## W native oxide, modeled as a-WO3 with 4.1 OH/nm², reaction [C4H9O3P]H* + HfCl4 → [C4H9O3P]HfCl3* + HCl at a full inhibitor layer of butylphosphonic acid (bound by BuPO3H2 + OH* → PC4H10O3* + H2O; 1.4 per nm²), 1.46 nm² supercell
r²SCAN+rVV10 results
remark: an unconfirmed saddle; one patch of a glass that a learned potential made
Bader charge of the reacting O atom at the transition state: -1.49 e
Bader charge of the reacting H atom at the transition state: 0.52 e
Bader charge of the reacting Hf atom at the transition state: 2.55 e
Bader charge of the reacting Cl atom at the transition state: -0.51 e

## amorphous SiO2 with 4.1 OH per nm², reaction O-H* + TiBr4 → O-TiBr3* + HBr at a full inhibitor layer of (dimethylamino)trimethylsilane (bound by SiMe3(NMe2) + H* → SiC3H9* + C2H7N; 2.8 per nm²), less one molecule per cell,, 1.45 nm² cell
r²SCAN+rVV10 results
remark: one patch of a glass that a learned potential made; the slab has a lower form
Bader charge of the reacting O atom at the transition state: -1.42 e
Bader charge of the reacting H atom at the transition state: 0.42 e
Bader charge of the reacting Ti atom at the transition state: 1.98 e
Bader charge of the reacting Br atom at the transition state: -0.45 e

## wurtzite-structure (B4) CoO(0001) with 5.7 bridging OH per nm², standing in for the native oxide of cobalt, reaction RuCpEt(CO)2 → Ru(C5H5)Et(CO)* + CO (RuCpEt(CO)2 = dicarbonyl(cyclopentadienyl)(ethyl)ruthenium), 1.40 nm² supercell
r²SCAN+rVV10 results
Bader charge of the reacting O atom at the transition state: -1.24 e
Bader charge of the reacting Ru atom at the transition state: 0.89 e
Bader charge of the reacting C atom at the transition state: 0.84 e

## amorphous HfO2 with 6.7 OH per nm², reaction HfCl4 → HfCl3* + Cl* at a full inhibitor layer of dichlorodimethylsilane (bound by SiMe2Cl2 + H* → SiC2H6Cl* + HCl; 3.3 per nm²), less one molecule per cell,, 1.19 nm² cell
r²SCAN+rVV10 results
remark: an unconfirmed saddle; one patch of a glass that a learned potential made
Bader charge of the reacting O atom at the transition state: -1.29 e
Bader charge of the reacting Cl atom at the transition state: -0.70 e